With DFT (r2SCAN), we obtain for Ni substituting for Ga at the As core of the full 60° dislocation in GaAs (F-43m) (Burgers vector 1/2⟨110⟩, line along ⟨110⟩, glide plane (111), core structure: glide set, with a 5/7 ring and a single period, one defect per 16.0 Å of line) (remark: an electronic state is unsure) a shortest bond length of Ni at the dislocation core in the -1 charge state of 2.35 Å, a Löwdin Q(Ni), core site, charge state -1 of 0.75 e, a Hirshfeld μ(Ni), core site, charge state -1 of 1.16 Bohr magnetons, a separation between the most favourable binding site and the centre of the dislocation core in charge state -1 of 2.7 Å and an excess Voronoi volume of its most stable site in the clean dislocation core, for charge state -1 of -1.8 %. With DFT (r2SCAN), we obtain for a single Ni impurity atom in densified SiO2 glass (charge state q = +1, lowest-energy site per supercell, averaged over supercells) (remark: this method missed its lab check; the glass is a bond-switching model) a dNN of Ni of 2.02 Å. Calculations on Ni_i in amorphous GeO2 (charge state q = +3, lowest-energy site per supercell, averaged over supercells) with DFT (r2SCAN) (remark: this method missed its lab check; a learned potential made the glass; charge or spin leaves the guest in some cells; an electronic state is unsure) yield a dNN of Ni of 1.93 Å. With DFT (r2SCAN), we obtain for interstitial Ni in a-SiOₓ with stoichiometry parameter x = 1.5 (charge state q = 0, lowest-energy site per supercell, averaged over supercells) (remark: this method missed its lab check; the glass is a bond-switching model) a dNN of Ni of 2.11 Å. With DFT (r2SCAN), we obtain for an extra Ni atom in amorphous MgAl2O4 (charge 0, mean over cells' lowest sites) (remark: this method missed its lab check; a learned potential made the glass) a dNN of Ni of 1.86 Å.